{"compound": "Ta2V4O13", "space_group": "C2/m", "method": "r2SCAN", "ΔH_f [eV per atom]": -2.76}
{"compound": "CuF2", "space_group": "Cmc2_1", "method": "HSE06+D3", "ΔH_f [eV per atom]": -1.68, "experiment": "CuF2 (P21/c): formation enthalpy = -542.7 kJ/mol (298 K)"}
{"compound": "In3AsS3", "space_group": "R-3m", "method": "r2SCAN+rVV10", "ΔH_f [eV per atom]": -0.62}
{"compound": "Ga10Ru12Ta3Ge", "space_group": "Amm2", "method": "r2SCAN", "ΔH_f [eV per atom]": -0.49}